Relaxed structures from a DFT study of an O vacancy near the interface of SiO2 on 4H-SiC(1-100)

They can include metastable forms and reference structures, such as a clean host or a free molecule. Learned potentials proposed many of the starting structures, and made any amorphous part.

A periodic cell (C80H4O68Si112, charge +2), relaxed in r2SCAN:
264
Lattice="12.3112 0 0 0 10.0772 0 -0.1149 0.7693 25.09" pbc="T T T"
Si 7.624 5.165 0.176
Si 4.53 5.283 0.173
C 7.759 7.071 0.201
C 1.488 7.18 0.238
C 4.603 7.195 0.155
H 3.028 10.032 0.173
Si 10.748 5.144 0.347
Si 1.48 5.29 0.304
C 10.741 7.037 0.376
Si 6.16 7.777 1.046
Si 6.092 2.696 1.131
Si 3.026 2.786 1.121
C 9.151 4.544 1.13
C 6.076 4.58 1.053
Si 3.052 7.765 1.123
Si 9.181 2.7 1.223
Si 12.293 2.652 1.152
C 12.3 4.537 1.174
C 3.033 4.678 1.186
Si 9.21 7.761 1.193
Si 12.28 7.761 1.18
C 3.037 9.633 1.198
C 12.231 9.639 1.193
C 6.162 9.659 1.157
C 9.187 9.656 1.179
Si 1.493 0.198 2.035
Si 4.588 0.208 2.013
C 1.524 2.091 2.033
C 4.548 2.106 2.006
Si 7.658 0.194 2.082
Si 10.719 0.189 2.088
C 7.627 2.09 2.068
C 10.741 2.083 2.072
Si 6.107 5.223 2.868
Si 9.176 5.216 2.91
Si 12.279 5.204 2.942
Si 3.039 5.256 2.943
C 3.047 7.143 2.921
C 6.143 7.122 2.856
C 12.281 7.105 2.947
C 9.202 7.112 2.952
Si 1.505 2.712 3.81
Si 4.564 2.716 3.79
Si 7.64 2.712 3.82
Si 10.736 2.708 3.826
C 1.504 4.601 3.847
C 4.58 4.606 3.807
C 7.639 4.599 3.805
C 10.724 4.595 3.821
Si 7.658 7.741 3.804
Si 10.742 7.737 3.829
Si 1.506 7.753 3.817
Si 4.597 7.759 3.775
C 1.491 9.64 3.825
C 4.587 9.646 3.804
C 7.658 9.629 3.848
C 10.729 9.625 3.856
Si 3.04 0.191 4.687
Si 6.113 0.194 4.7
Si 9.193 0.187 4.721
Si 12.271 0.19 4.715
C 3.036 2.086 4.699
C 6.099 2.087 4.697
C 9.19 2.084 4.708
C 12.273 2.087 4.72
Si 1.495 5.231 5.612
Si 4.58 5.234 5.575
Si 7.651 5.232 5.58
Si 10.73 5.229 5.593
C 1.5 7.126 5.615
C 4.588 7.13 5.578
C 7.659 7.124 5.597
C 10.739 7.12 5.618
Si 3.03 2.714 6.458
Si 6.103 2.712 6.457
Si 9.19 2.713 6.464
Si 12.262 2.712 6.486
C 3.042 4.604 6.497
C 6.11 4.599 6.469
C 9.198 4.602 6.49
C 12.258 4.601 6.517
Si 9.199 7.749 6.481
Si 12.271 7.749 6.495
Si 3.047 7.751 6.47
Si 6.123 7.755 6.466
C 3.035 9.637 6.481
C 6.114 9.642 6.485
C 9.197 9.634 6.505
C 12.267 9.637 6.509
C 4.559 2.089 7.344
C 7.653 2.087 7.341
Si 4.571 10.273 7.35
C 1.494 2.087 7.366
C 10.713 2.093 7.389
Si 1.499 10.271 7.362
Si 7.655 10.271 7.359
Si 10.727 10.271 7.382
Si 6.113 5.236 8.224
C 6.134 7.129 8.249
Si 3.044 5.228 8.272
Si 9.206 5.231 8.264
Si 12.254 5.222 8.296
C 3.054 7.123 8.281
C 9.203 7.122 8.284
C 12.267 7.121 8.311
Si 1.485 2.706 9.123
Si 4.547 2.717 9.091
Si 7.652 2.718 9.087
C 7.652 4.605 9.1
Si 1.516 7.753 9.134
Si 4.612 7.757 9.134
Si 7.663 7.761 9.146
C 4.57 9.639 9.132
C 7.663 9.641 9.146
Si 10.695 2.72 9.157
C 1.49 4.598 9.172
C 4.596 4.607 9.167
Si 10.718 7.751 9.165
C 1.495 9.631 9.165
C 10.725 9.629 9.188
C 10.719 4.614 9.257
C 6.101 2.077 9.907
C 3.012 2.078 10.017
C 12.243 2.068 9.995
Si -0.044 10.274 10.025
Si 3.042 10.26 10.03
Si 6.112 10.268 9.984
C 9.146 2.086 10.057
Si 9.181 10.28 10.055
Si 7.664 5.263 10.826
Si 1.495 5.206 10.949
Si 4.637 5.258 10.945
C 4.653 7.149 10.922
C 7.686 7.15 10.941
C 1.526 7.116 10.998
Si 10.75 5.226 11.102
C 10.719 7.134 11.089
Si 6.067 2.719 11.591
Si -0.016 7.882 11.573
Si 12.217 2.664 11.734
Si 3.003 2.744 11.762
Si 9.155 2.705 11.837
C 3.065 4.62 11.781
C 6.207 4.602 11.824
C 9.111 4.568 11.811
Si 3.136 7.745 11.815
Si 6.169 7.811 11.828
C 3.042 9.627 11.827
C 6.12 9.68 11.764
C 0.004 4.546 11.931
Si 9.146 7.833 11.913
C -0.031 9.656 11.908
C 9.181 9.712 11.862
C 4.571 2.101 12.533
C 1.438 2.127 12.665
C 7.471 2.141 12.674
C 10.697 2.078 12.675
Si 4.59 10.29 12.656
Si 7.593 10.325 12.706
Si 1.547 10.291 12.758
Si 10.716 10.297 12.805
O 8.683 4.842 13.21
O 3.399 6.974 13.252
Si 7.088 4.612 13.51
Si 3.148 5.374 13.464
O 6.381 7.482 13.457
O 8.952 7.545 13.536
H 10.742 2.491 13.691
Si 0.47 4.419 13.773
O 1.122 2.872 13.909
O 6.82 2.928 13.933
Si 4.859 2.91 14.087
H 4.631 9.875 14.072
O 4.311 4.455 14.21
O 1.718 5.356 14.216
O 7.573 9.712 14.214
O 1.711 9.744 14.258
Si 7.633 8.078 14.378
O 10.815 9.836 14.363
O 11.574 4.763 14.785
O 6.747 5.232 14.925
O 4.35 2.136 15.372
O 2.79 7.742 15.733
Si 1.736 8.976 15.688
O 0.21 8.441 15.866
Si 11.188 9.379 15.892
O 7.628 7.799 15.963
Si 11.317 4.554 16.389
Si 6.124 5.246 16.438
O 5.074 6.468 16.444
O 10.971 2.984 16.546
O 9.935 8.658 16.555
O 11.588 0.53 16.83
Si 4.167 2.88 16.835
Si 3.98 7.575 16.84
O 2.22 10.068 16.786
O 5.452 3.841 16.874
O 10.055 5.393 16.922
O 2.895 3.861 16.953
O 4.605 9.083 17.057
O 0.392 4.868 17.197
Si 8.521 8.336 17.267
O 7.377 5.285 17.396
Si 11.729 1.946 17.53
O 0.966 2.374 17.714
Si 3.556 10.173 17.721
O 4.112 1.616 17.833
Si 1.534 3.887 17.836
Si 8.839 5.507 18.009
O 7.797 9.617 17.983
O 3.258 7.158 18.225
O 8.769 7.117 18.337
O 11.084 2.051 18.986
O 9.003 4.336 19.129
O 3.222 9.641 19.208
O 1.89 4.285 19.353
Si 8.061 10.201 19.521
Si 3.361 8.056 19.582
O 9.634 9.778 19.616
O 7.947 1.787 19.778
O 4.853 7.805 20.131
Si 8.624 3.244 20.32
O 11.717 8.145 20.342
O 2.114 7.646 20.489
O 7.049 9.325 20.491
Si 11.33 2.131 20.587
Si 10.7 9.359 20.759
Si 1.264 4.322 20.855
O 0.259 3.065 21.01
O 0.45 5.725 21.008
O 9.956 2.79 21.127
Si 0.637 7.336 21.067
Si 6.136 8.078 21.078
O 11.567 10.692 21.108
O 6.955 6.682 21.235
O 7.824 4.193 21.401
O 2.483 4.144 21.935
O 9.679 8.969 21.939
Si 7.82 5.647 22.155
O 9.258 6.423 22.357
O 5.495 8.339 22.533
O 0.617 7.87 22.58
Si 9.382 7.892 23.071
O 2.931 8.956 23.111
Si 2.758 4.504 23.488
Si 1.4 8.783 23.641
Si 4.468 8.928 23.61
O 7.319 5.46 23.704
O 0.763 10.295 23.686
O 4.954 10.495 23.738
O 4.103 5.419 23.758
O 7.638 0.9 23.856
O 10.487 0.871 23.889
O 1.464 5.411 23.899
O 8.002 8.245 23.903
H 10.692 5.49 24.03
O 10.657 8.134 24.051
Si 6.162 1.121 24.547
Si 11.978 1.034 24.559
Si 9.062 1.208 24.595
O 2.863 3.258 24.569
O 5.951 2.73 24.745
O -0.095 2.654 24.766
O 9.073 2.83 24.814

A periodic cell (C80H4O68Si112, charge +2), relaxed in r2SCAN:
264
Lattice="12.3112 0 0 0 10.0772 0 -0.1149 0.7693 25.09" pbc="T T T"
Si 7.63 5.169 0.18
Si 4.54 5.285 0.168
C 7.766 7.073 0.203
C 1.5 7.19 0.236
C 4.614 7.198 0.15
H 3.046 10.038 0.169
Si 10.76 5.151 0.342
Si 1.491 5.301 0.308
C 10.75 7.043 0.366
Si 6.171 7.78 1.045
Si 6.105 2.699 1.129
Si 3.038 2.791 1.12
C 9.163 4.548 1.125
C 6.084 4.583 1.054
Si 3.066 7.771 1.119
Si -0.006 2.661 1.152
Si 9.194 2.705 1.218
C 0 4.546 1.173
C 3.045 4.684 1.184
Si 9.221 7.766 1.188
Si 12.29 7.77 1.171
C 3.053 9.639 1.194
C 12.243 9.648 1.189
C 6.176 9.663 1.154
C 9.201 9.661 1.173
Si 1.508 0.204 2.029
Si 4.604 0.213 2.01
C 1.537 2.097 2.03
C 4.562 2.11 2.004
Si 7.674 0.198 2.077
Si 10.732 0.195 2.084
C 7.643 2.094 2.064
C 10.752 2.09 2.07
Si 6.12 5.226 2.867
Si 9.189 5.221 2.906
Si 12.291 5.211 2.94
Si 3.055 5.261 2.94
C 3.063 7.149 2.917
C 6.157 7.126 2.854
C 9.216 7.117 2.946
C 12.294 7.112 2.94
Si 1.522 2.717 3.806
Si 4.581 2.72 3.788
Si 7.658 2.716 3.817
Si 10.748 2.714 3.824
C 1.519 4.607 3.842
C 4.594 4.611 3.806
C 7.654 4.604 3.801
C 10.736 4.601 3.817
Si 7.673 7.746 3.8
Si 10.755 7.742 3.823
Si 1.522 7.758 3.809
Si 4.613 7.763 3.772
C 1.508 9.645 3.818
C 7.676 9.633 3.843
C 4.604 9.651 3.801
C 10.743 9.631 3.851
Si 3.058 0.196 4.682
Si 6.133 0.198 4.696
Si 9.209 0.192 4.72
Si 12.287 0.196 4.705
C -0.023 2.092 4.708
C 3.053 2.091 4.697
C 6.12 2.091 4.691
C 9.206 2.089 4.716
Si 1.514 5.237 5.606
Si 4.599 5.238 5.573
Si 7.666 5.236 5.576
Si 10.741 5.234 5.587
C 1.519 7.131 5.607
C 4.607 7.134 5.574
C 7.677 7.128 5.592
C 10.753 7.126 5.611
Si 6.13 2.716 6.449
Si 3.054 2.717 6.456
Si 9.206 2.716 6.479
Si 12.28 2.717 6.47
C 3.059 4.608 6.496
C 6.128 4.603 6.467
C 9.211 4.606 6.489
C 12.274 4.607 6.502
Si -0.024 7.755 6.48
Si 3.068 7.756 6.463
Si 6.143 7.758 6.463
Si 9.214 7.755 6.478
C -0.025 9.641 6.496
C 3.056 9.643 6.475
C 6.138 9.644 6.479
C 9.215 9.641 6.504
C 4.594 2.092 7.329
Si 1.517 10.277 7.349
Si 4.598 10.275 7.343
C 1.504 2.092 7.351
C 7.665 2.091 7.36
C 10.75 2.098 7.391
Si 7.673 10.276 7.365
Si 10.751 10.278 7.374
Si 6.131 5.237 8.226
C 6.156 7.129 8.244
Si 3.07 5.231 8.27
Si 9.207 5.233 8.261
Si 12.267 5.231 8.273
C -0.028 7.128 8.294
C 3.075 7.127 8.274
C 9.217 7.127 8.283
Si 1.503 2.709 9.103
Si 4.603 2.72 9.073
Si 7.658 2.718 9.121
C 7.66 4.606 9.11
Si 1.533 7.765 9.108
Si 4.64 7.752 9.13
Si 10.737 7.765 9.146
C 4.603 9.634 9.121
Si 10.733 2.719 9.161
C 1.496 4.601 9.155
C 4.616 4.609 9.173
C 10.736 4.615 9.227
Si 7.677 7.763 9.154
C 1.514 9.642 9.151
C 7.681 9.645 9.15
C 10.756 9.642 9.179
C 3.056 2.07 9.914
C 6.106 2.087 9.979
C 9.195 2.087 10.026
Si -0.017 10.292 10.028
Si 3.076 10.253 9.999
Si 6.131 10.281 10
Si 9.209 10.282 10.048
C -0.02 2.097 10.065
Si 1.516 5.232 10.906
Si 7.647 5.246 10.853
C 4.682 7.136 10.919
C 7.693 7.146 10.947
Si 4.668 5.243 10.974
Si 10.703 5.238 11.028
C 1.538 7.128 10.966
C 10.733 7.134 11.071
Si -0.004 7.897 11.532
Si 3.04 2.721 11.604
Si 6.058 2.697 11.732
Si 9.193 2.688 11.793
C 3.043 4.626 11.762
C 9.121 4.57 11.799
Si 3.162 7.752 11.77
Si 6.184 7.821 11.841
C 3.084 9.605 11.79
C 6.136 9.697 11.776
C 9.219 9.698 11.845
Si -0.034 2.67 11.851
C -0.026 4.595 11.904
C 6.21 4.568 11.876
Si 9.157 7.831 11.909
C -0.007 9.661 11.897
C 1.59 2.073 12.617
C 4.485 2.13 12.628
C 7.595 2.127 12.649
C 10.73 2.082 12.704
Si 1.603 10.244 12.711
Si 4.599 10.308 12.677
Si 7.642 10.337 12.696
Si 10.734 10.292 12.806
O 8.709 4.95 13.166
O 3.355 7.008 13.231
Si 3.028 5.436 13.438
Si 7.159 4.462 13.549
O 6.39 7.499 13.464
O 8.982 7.566 13.535
H 10.683 2.472 13.731
Si 0.165 4.936 13.661
O 1.995 2.718 13.889
O 7.317 2.847 13.9
Si 3.685 2.841 14.139
O 1.529 5.548 14.133
H 4.623 9.84 14.076
O 1.744 9.731 14.232
O 7.614 9.719 14.204
O 3.924 4.465 14.374
Si 7.649 8.089 14.366
O 10.827 9.825 14.364
O 11.391 4.866 14.79
O 6.649 5.135 14.885
O 4.027 2.081 15.485
O 2.79 7.714 15.731
Si 1.757 8.968 15.672
O 0.221 8.445 15.848
O 7.634 7.789 15.947
Si 11.186 9.367 15.895
Si 11.276 4.566 16.434
Si 6.08 5.143 16.404
O 10.988 2.986 16.504
O 5.048 6.39 16.46
O 9.946 8.628 16.571
O 11.572 0.527 16.834
O 2.231 10.049 16.783
Si 4.137 2.828 16.93
O 5.454 3.733 16.886
Si 3.971 7.512 16.851
O 10.039 5.388 17.003
O 2.931 3.891 17.125
O 0.398 4.876 17.135
O 4.595 9.019 17.096
O 7.355 5.245 17.339
Si 8.505 8.324 17.256
Si 11.722 1.947 17.522
O 0.956 2.387 17.694
Si 3.553 10.123 17.75
O 4.125 1.556 17.929
Si 1.507 3.904 17.872
Si 8.767 5.494 18.03
O 7.785 9.615 17.958
O 3.221 7.093 18.224
O 8.7 7.107 18.341
O 11.081 2.091 18.977
O 8.927 4.326 19.15
O 3.164 9.57 19.218
O 1.747 4.318 19.398
Si 8.026 10.184 19.503
Si 3.319 7.986 19.583
O 9.605 9.773 19.606
O 7.898 1.766 19.777
O 4.814 7.75 20.137
Si 8.567 3.22 20.331
O 11.683 8.125 20.349
O 2.074 7.559 20.489
O 7.014 9.293 20.457
Si 11.291 2.121 20.59
Si 10.668 9.345 20.749
Si 1.183 4.322 20.918
O 9.905 2.755 21.12
O 0.201 3.049 21.078
O 0.361 5.713 21.102
Si 0.595 7.319 21.093
Si 6.109 8.048 21.061
O 11.542 10.676 21.082
O 6.936 6.658 21.228
O 7.789 4.168 21.429
O 2.447 4.14 21.945
O 9.647 8.966 21.933
Si 7.801 5.634 22.16
O 9.239 6.415 22.355
O 5.491 8.332 22.52
O 0.605 7.905 22.585
Si 9.364 7.886 23.066
O 2.94 8.959 23.104
Si 2.757 4.508 23.491
Si 1.411 8.799 23.64
Si 4.478 8.929 23.603
O 7.308 5.462 23.711
O 0.783 10.316 23.686
O 4.971 10.494 23.731
O 4.106 5.42 23.753
O 7.653 0.905 23.851
O 10.503 0.878 23.882
O 1.47 5.423 23.903
O 7.989 8.244 23.901
H 10.706 5.495 24.025
O 10.643 8.135 24.04
Si 6.176 1.122 24.542
Si 11.992 1.048 24.556
Si 9.077 1.213 24.588
O 2.869 3.262 24.569
O 5.963 2.732 24.743
O -0.085 2.667 24.765
O 9.087 2.835 24.809

A periodic cell (C80H4O68Si112, charge +1, net moment 1 μB), relaxed in r2SCAN:
264
Lattice="12.3112 0 0 0 10.0772 0 -0.1149 0.7693 25.09" pbc="T T T"
Si 7.624 5.163 0.179
Si 4.529 5.28 0.176
C 7.76 7.068 0.202
C 1.487 7.178 0.24
C 4.603 7.193 0.156
H 3.027 10.03 0.175
Si 1.479 5.287 0.308
Si 10.748 5.142 0.351
C 10.742 7.034 0.377
Si 6.092 2.693 1.134
Si 3.025 2.782 1.123
C 9.151 4.541 1.131
C 6.075 4.577 1.051
Si 3.051 7.762 1.129
Si 6.16 7.774 1.051
Si 12.292 2.649 1.156
Si 9.181 2.697 1.226
C 12.299 4.535 1.174
C 3.032 4.676 1.186
Si 9.211 7.758 1.198
Si 12.28 7.758 1.186
C 3.037 9.631 1.2
C 12.23 9.636 1.196
C 6.162 9.657 1.159
C 9.187 9.654 1.182
Si 1.493 0.195 2.042
Si 4.587 0.205 2.019
C 1.523 2.088 2.033
C 4.548 2.103 2.005
Si 7.658 0.191 2.088
Si 10.719 0.186 2.095
C 7.626 2.087 2.068
C 10.74 2.081 2.073
Si 6.106 5.22 2.872
Si 9.176 5.213 2.915
Si 12.278 5.202 2.947
Si 3.038 5.252 2.947
C 3.046 7.14 2.922
C 6.143 7.119 2.855
C 12.28 7.102 2.948
C 9.202 7.11 2.953
Si 1.504 2.709 3.816
Si 4.562 2.713 3.794
Si 7.64 2.709 3.825
Si 10.736 2.705 3.832
C 1.503 4.598 3.847
C 4.58 4.604 3.806
C 7.639 4.597 3.805
C 10.723 4.593 3.821
Si 1.505 7.749 3.826
Si 7.657 7.738 3.81
Si 10.742 7.733 3.838
Si 4.596 7.756 3.78
C 1.49 9.637 3.826
C 4.586 9.643 3.805
C 7.658 9.626 3.849
C 10.729 9.622 3.858
Si 3.038 0.187 4.696
Si 6.112 0.191 4.705
Si 9.193 0.183 4.729
Si 12.27 0.186 4.726
C 3.036 2.083 4.699
C 6.099 2.085 4.697
C 9.189 2.081 4.707
C 12.273 2.084 4.72
Si 1.493 5.229 5.618
Si 4.578 5.233 5.578
Si 7.651 5.231 5.585
Si 10.73 5.227 5.599
C 1.498 7.124 5.616
C 4.588 7.129 5.574
C 7.659 7.122 5.595
C 10.739 7.118 5.618
Si 3.026 2.711 6.463
Si 6.102 2.71 6.461
Si 9.191 2.71 6.469
Si 12.261 2.709 6.492
C 3.041 4.601 6.495
C 6.109 4.597 6.467
C 9.197 4.599 6.488
C 12.257 4.598 6.516
Si 3.046 7.747 6.479
Si 9.2 7.745 6.492
Si 12.27 7.744 6.514
Si 6.122 7.752 6.469
C 3.033 9.634 6.481
C 6.113 9.64 6.485
C 9.197 9.632 6.506
C 12.266 9.634 6.51
C 4.558 2.087 7.343
C 7.652 2.084 7.34
C 1.493 2.083 7.364
C 10.712 2.089 7.387
Si 1.496 10.264 7.378
Si 4.568 10.269 7.354
Si 7.656 10.268 7.364
Si 10.729 10.264 7.399
Si 6.112 5.235 8.226
C 6.133 7.128 8.246
Si 3.039 5.232 8.274
Si 9.209 5.236 8.267
Si 12.254 5.227 8.304
C 3.05 7.124 8.274
C 9.206 7.124 8.281
C 12.265 7.12 8.315
Si 1.478 2.705 9.126
Si 4.542 2.715 9.093
Si 7.653 2.716 9.089
C 7.651 4.603 9.096
Si 4.606 7.752 9.132
Si 7.667 7.757 9.144
C 4.569 9.636 9.132
C 7.662 9.639 9.145
Si 10.7 2.72 9.159
C 1.491 4.595 9.169
C 4.595 4.604 9.163
Si 1.508 7.744 9.173
Si 10.724 7.74 9.212
C 1.492 9.628 9.167
C 10.726 9.626 9.191
C 10.717 4.612 9.254
C 6.1 2.075 9.903
C 3.011 2.075 10.014
C 12.242 2.065 9.987
Si 3.033 10.253 10.032
Si 6.111 10.264 9.984
C 9.145 2.083 10.053
Si -0.046 10.252 10.064
Si 9.188 10.275 10.056
Si 7.665 5.263 10.824
Si 1.5 5.229 10.945
Si 4.634 5.258 10.943
C 4.654 7.147 10.918
C 7.683 7.149 10.938
C 1.534 7.121 10.97
Si 10.746 5.251 11.1
C 10.715 7.143 11.059
Si 6.066 2.714 11.587
Si 12.217 2.671 11.722
Si 2.998 2.742 11.759
Si 9.158 2.705 11.832
C 3.067 4.615 11.777
C 6.206 4.598 11.819
C 9.11 4.564 11.805
Si 3.115 7.731 11.8
Si 6.168 7.807 11.821
C 3.037 9.622 11.828
C 6.119 9.676 11.762
C 0.005 4.554 11.923
Si -0.007 7.78 11.861
Si 9.165 7.823 11.898
C -0.033 9.663 11.89
C 9.183 9.711 11.861
C 4.569 2.095 12.529
C 1.435 2.133 12.657
C 7.471 2.136 12.666
C 10.697 2.083 12.668
Si 1.521 10.292 12.742
Si 4.583 10.282 12.65
Si 7.598 10.32 12.698
Si 10.738 10.297 12.789
O 8.679 4.839 13.209
O 3.405 6.968 13.247
Si 7.085 4.61 13.501
Si 3.151 5.371 13.456
O 6.382 7.478 13.453
O 8.955 7.543 13.528
H 10.742 2.499 13.682
Si 0.473 4.434 13.756
O 1.114 2.879 13.903
O 6.811 2.928 13.931
Si 4.865 2.907 14.075
H 4.633 9.873 14.069
O 4.319 4.452 14.208
O 1.735 5.338 14.23
O 7.571 9.71 14.211
O 1.713 9.779 14.261
Si 7.639 8.076 14.362
O 10.807 9.854 14.365
O 11.582 4.769 14.785
O 6.748 5.231 14.922
O 4.368 2.14 15.374
O 2.796 7.759 15.725
Si 1.738 8.993 15.671
O 0.217 8.459 15.88
Si 11.189 9.387 15.878
O 7.634 7.801 15.954
Si 11.323 4.563 16.38
Si 6.126 5.252 16.429
O 5.08 6.479 16.445
O 10.966 2.997 16.553
O 9.944 8.659 16.558
O 11.573 0.537 16.834
Si 4.172 2.886 16.828
Si 3.982 7.587 16.828
O 2.225 10.076 16.785
O 5.448 3.856 16.891
O 10.063 5.404 16.925
O 2.893 3.859 16.951
O 4.612 9.091 17.06
O 0.392 4.873 17.204
Si 8.525 8.338 17.252
O 7.381 5.286 17.389
Si 11.723 1.952 17.526
O 0.961 2.377 17.719
Si 3.56 10.182 17.715
O 4.116 1.625 17.834
Si 1.534 3.888 17.831
Si 8.841 5.514 18
O 7.802 9.62 17.977
O 3.26 7.168 18.217
O 8.765 7.123 18.333
O 11.081 2.056 18.987
O 9.002 4.344 19.127
O 3.229 9.65 19.206
O 1.893 4.284 19.352
Si 8.062 10.203 19.513
Si 3.364 8.064 19.572
O 9.634 9.784 19.62
O 7.947 1.791 19.773
O 4.852 7.807 20.13
Si 8.623 3.25 20.313
O 11.72 8.153 20.344
O 2.117 7.655 20.482
O 7.048 9.329 20.487
Si 11.327 2.137 20.584
Si 10.701 9.364 20.76
Si 1.266 4.326 20.852
O 0.255 3.073 21.011
O 0.456 5.731 21.003
O 9.953 2.796 21.125
Si 0.642 7.343 21.064
Si 6.135 8.082 21.075
O 11.565 10.699 21.111
O 6.954 6.686 21.236
O 7.821 4.197 21.396
O 2.482 4.146 21.935
O 9.682 8.969 21.941
Si 7.819 5.65 22.154
O 9.259 6.424 22.353
O 5.493 8.343 22.53
O 0.623 7.871 22.578
Si 9.384 7.891 23.072
O 2.931 8.958 23.113
Si 2.756 4.504 23.49
Si 1.401 8.781 23.646
Si 4.469 8.927 23.613
O 7.32 5.461 23.702
O 0.761 10.294 23.687
O 4.955 10.494 23.738
O 4.101 5.419 23.757
O 7.638 0.897 23.859
O 10.486 0.868 23.892
O 1.462 5.411 23.899
O 8.004 8.241 23.902
H 10.69 5.491 24.032
O 10.659 8.13 24.051
Si 11.977 1.031 24.564
Si 6.163 1.118 24.552
Si 9.062 1.205 24.601
O 2.862 3.257 24.567
O 5.952 2.728 24.745
O -0.096 2.651 24.767
O 9.072 2.827 24.816
